Calculated properties

When the gas-phase addition MoO2I2 + SiH4 → MoO(SiH3)(OH)I2 is calculated with PBE0-D3(BJ)//ωB97X-D3(BJ) (remark: not checked against measurements), the 298 K activation enthalpy for the singlet channel measured from the separated-reactant asymptote is 153.2 kJ/mol. When the gas-phase oxygen transfer MoCp2 + N2O → MoOCp2 + N2 is calculated with PBE0-D3(BJ)//ωB97X-D3(BJ) (remark: the same calculation in ωB97M-V missed its lab check on activation energies; spin-contaminated), the 298 K activation enthalpy for the singlet channel measured from the separated-reactant asymptote is -29.6 kJ/mol. We ran ωB97M(2)//PBE0-D3(BJ) on the gas-phase reaction BH2F → BF + H2 (remark: the same calculation in ωB97M-V missed its lab check on main-group barriers) and found that its activation enthalpy ΔH‡ at 298 K, one step is 408.6 kJ/mol. We ran r2SCAN-D4//PBE0-D3(BJ) on the gas-phase reaction Ag(OEt) → AgH + MeCHO (remark: not checked against measurements) and found that its ΔH‡_298K for a single step is 106.5 kJ/mol. When the reaction Rh(CH₂CHCH₂)₃(g) + SiH₂Cl₂(g) → Rh(CH₂CHCH₂)₂(SiHCl₂)(g) + CH₃CHCH₂(g) is calculated with PBE0-D3(BJ)//ωB97X-D3(BJ) (remark: not checked against measurements), the 298 K activation enthalpy for the singlet channel measured from the separated-reactant asymptote is 18.9 kJ/mol. We ran ωB97M-V//ωB97X-D3(BJ) on the gas-phase reaction MoO2Br2 + HOSiH2OSiH2OH → MoO(OSiH2OSiH2OH)(OH)Br2 (path: proton relay through the neighboring OH; second reactant: a molecular model of a pair of neighbouring silanols; surface modeled: silica) (remark: not checked against measurements; the direct proton transfer may be lower) and found that its 298 K activation enthalpy for the singlet channel measured from the separated-reactant asymptote is 39.6 kJ/mol. We ran ωB97M-V//ωB97X-D3(BJ) on the abstraction reaction PtCl₂(CO)₂ + H → PtCl(CO)₂ + HCl in the gas phase (remark: this method missed its lab check on activation energies; strong spin-orbit coupling is left out) and found that its enthalpic barrier at 298 K from infinitely separated reactants along the doublet reaction path is -50.0 kJ/mol. We ran PBE0-D3(BJ) on the gas-phase reaction Al(iPr-amd)(CH3)2 → Al(CH3CH(CH3)NC(CH2)NCH(CH3)CH3)(CH3) + CH4 (iPr-amd: N,N'-diisopropylacetamidinate) (remark: the same calculation in ωB97M-V missed its lab check on main-group barriers) and found that its activation enthalpy ΔH‡ at 298 K, one step is 241.6 kJ/mol and its activation entropy at 298 K and 1 bar (one step) is -38 J/(mol K). We ran ωB97M(2)//PBE0-D3(BJ) on the gas-phase reaction SiH2(NMe2)2 + H2O → SiH(NMe2)2(OH) + H2 (remark: not checked against measurements; the barrier from the reactants' complex may be much higher) and found that its enthalpy of activation, ΔH‡, at T = 298 K for a single step, with separated reactants as the zero of enthalpy is 121.8 kJ/mol. We ran CCSD(T)//ωB97M-V on the gas-phase reaction Zr(OMe)3(OiPr) → ZrH(OMe)3 + Me2CO (remark: not checked against measurements; the saddle lies below the separated products) and found that its ΔH‡_298K for a single step is 187.7 kJ/mol. We ran ωB97M-V//PBE0-D3(BJ) on the gas-phase reaction SiBr(CH3)3 → Si(CH2)(CH3)2 + HBr (remark: this method missed its lab check on main-group barriers; the saddle lies below the separated products) and found that its activation enthalpy ΔH‡ at 298 K, one step is 302.5 kJ/mol. When the gas-phase reaction AlH2(nPr) → AlH + C3H8 is calculated with CCSD(T)//PBE0-D3(BJ) (remark: not checked against measurements), the ΔH‡_298K for a single step is 244.7 kJ/mol. When the gas-phase reaction AlH2(Me-amd) → AlH(CH3NC(CH2)NCH3) + H2 (Me-amd: N,N'-dimethylacetamidinate) is calculated with optB88-vdW//PBE0-D3(BJ) (remark: the same calculation in ωB97M-V missed its lab check on main-group barriers), the activation enthalpy ΔH‡ at 298 K, one step is 191.7 kJ/mol. We ran optB88-vdW//PBE0-D3(BJ) on the gas-phase reaction CH3CH(CH3)CHC(CH3)CH3 → Hdmpd + H2 (Hdmpd: 2,4-dimethyl-1,3-pentadiene) (remark: the same calculation in ωB97M-V missed its lab check on main-group barriers) and found that its activation enthalpy ΔH‡ at 298 K, one step is 227.5 kJ/mol. We ran r2SCAN-D4//PBE0-D3(BJ) on the gas-phase reaction SnEtCl3 → SnHCl3 + C2H4 (remark: not checked against measurements) and found that its ΔH‡_298K for a single step is 297.5 kJ/mol. When MoCl₄ + CH₃ → MoCl₃ + CH₃Cl (abstraction, gas phase) is calculated with PW6B95-D3(BJ)//ωB97X-D3(BJ) (remark: the same calculation in ωB97M-V missed its lab check on activation energies), the activation enthalpy ΔH‡ at 298 K (quartet pathway, relative to isolated reactants) is 26.2 kJ/mol. We ran PW6B95-D3(BJ)//ωB97X-D3(BJ) on Al(CH₃)₃ + CH₃ → Al(CH₂)(CH₃)₂ + CH₄ (abstraction, gas phase) (remark: the same calculation in ωB97M-V missed its lab check on activation energies) and found that its enthalpic barrier at 298 K from infinitely separated reactants along the doublet reaction path is 35.1 kJ/mol. When the gas-phase reaction AlH2(dmap) → AlH(CH3N(CH2)CH2CH(CH3)O) + H2 (dmap: 1-dimethylamino-2-propoxide) is calculated with r2SCAN-D4//PBE0-D3(BJ) (remark: the same calculation in ωB97M-V missed its lab check on main-group barriers), the activation enthalpy ΔH‡ at 298 K, one step is 204.6 kJ/mol. We ran CCSD(T)//PBE0-D3(BJ) on the gas-phase reaction Zr(OMe)4 + NH3 → Zr(NH2)(OMe)3 + MeOH (remark: not checked against measurements; the saddle lies below the separated products; the barrier from the reactants' complex may be much higher) and found that its enthalpy of activation, ΔH‡, at T = 298 K for a single step, with separated reactants as the zero of enthalpy is 39.7 kJ/mol. We ran CCSD(T)//PBE0-D3(BJ) on the gas-phase reaction SbEt3 + NH3 → SbEt2(NH2) + C2H6 (remark: not checked against measurements; the barrier from the reactants' complex may be much higher) and found that its enthalpy of activation, ΔH‡, at T = 298 K for a single step, with separated reactants as the zero of enthalpy is 206.5 kJ/mol. We ran ωB97M-V//PBE0-D3(BJ) on the gas-phase reaction ScCp3 + H2O → ScCp2(OH) + CpH (remark: not checked against measurements; the reactants first form a complex; the barrier from the reactants' complex may be much higher) and found that its enthalpy of activation, ΔH‡, at T = 298 K for a single step, with separated reactants as the zero of enthalpy is -17.8 kJ/mol, its one-step free-energy barrier at T = 298 K and p = 1 bar, measured from the isolated reactants is 25 kJ/mol, its one-step free-energy barrier at T = 500 K and p = 1 bar, measured from the isolated reactants is 54 kJ/mol and its one-step free-energy barrier at T = 700 K and p = 1 bar, measured from the isolated reactants is 84 kJ/mol. When the gas-phase reaction Ge(OtBu)4 + H2O → Ge(OH)(OtBu)3 + tBuOH is calculated with r2SCAN-D4//PBE0-D3(BJ) (remark: not checked against measurements; the barrier from the reactants' complex may be much higher), the enthalpy of activation, ΔH‡, at T = 298 K for a single step, with separated reactants as the zero of enthalpy is 68.4 kJ/mol. When RhCl(PF₃)₂ + N₂H₄ → Rh(NH₂)₂Cl(PF₃)₂ (gas phase, oxidative addition) is calculated with PBE0-D3(BJ)//ωB97X-D3(BJ) (remark: the same calculation in ωB97M-V missed its lab check on activation energies; spin-contaminated), the 298 K activation enthalpy for the singlet channel measured from the separated-reactant asymptote is 50.8 kJ/mol. When the gas-phase reaction SiH2I2 + H2O → SiHI2(OH) + H2 is calculated with ωB97M(2)//PBE0-D3(BJ) (remark: not checked against measurements; the barrier from the reactants' complex may be much higher), the enthalpy of activation, ΔH‡, at T = 298 K for a single step, with separated reactants as the zero of enthalpy is 141.1 kJ/mol. We ran ωB97M-V//ωB97X-D3(BJ) on the gas-phase oxygen transfer Rh(acac) + N2O → RhO(acac) + N2 (acac: acetylacetonate) (remark: this method missed its lab check on activation energies; a ground state's spin is unsure) and found that its 298 K activation enthalpy for the triplet channel measured from the separated-reactant asymptote is 44.7 kJ/mol. When the gas-phase reaction Zn(NEtMe)2 → Zn(NHMe)(NEtMe) + C2H4 is calculated with CCSD(T)//PBE0-D3(BJ) (remark: not checked against measurements), the ΔH‡_298K for a single step is 264.2 kJ/mol. We ran PBE0-D3(BJ)//ωB97X-D3(BJ) on GeCl₄ + HI → GeCl₃I + HCl (gas-phase protonolysis) (remark: the same calculation in ωB97M-V missed its lab check on activation energies) and found that its 298 K activation enthalpy for the singlet channel measured from the separated-reactant asymptote is 117.4 kJ/mol. We ran r2SCAN-D4//PBE0-D3(BJ) on the gas-phase reaction CH2CCHC(CH2)OH → CH2CCCCH2 + H2O (remark: the same calculation in ωB97M-V missed its lab check on main-group barriers) and found that its activation enthalpy ΔH‡ at 298 K, one step is 303.6 kJ/mol. When the vapor-phase ligand metathesis of Ga(CH₃)₃ with SiH(CH₃)₃ giving GaH(CH₃)₂ and Si(CH₃)₄ is calculated with PBE0-D3(BJ)//ωB97X-D3(BJ) (remark: not checked against measurements), the 298 K activation enthalpy for the singlet channel measured from the separated-reactant asymptote is 104.7 kJ/mol. We ran PBE0-D3(BJ)//ωB97X-D3(BJ) on CuCl + HCl → CuHCl₂ (gas phase, oxidative addition) (remark: the same calculation in ωB97M-V missed its lab check on activation energies) and found that its 298 K activation enthalpy for the triplet channel measured from the separated-reactant asymptote is 213.2 kJ/mol. We ran PBE0-D3(BJ) on the gas-phase reaction ZnCl(NHtBu) → ZnCl(NH2) + Me2C=CH2 (remark: not checked against measurements) and found that its ΔH‡_298K for a single step is 262.7 kJ/mol and its entropy of activation at 298 K and 1 bar (one step) is -2 J/(mol K). We ran ωB97M(2)//PBE0-D3(BJ) on the gas-phase reaction AlH2Br → AlBr + H2 (remark: the same calculation in ωB97M-V missed its lab check on main-group barriers; the program warned about an electronic state) and found that its activation enthalpy ΔH‡ at 298 K, one step is 326.7 kJ/mol.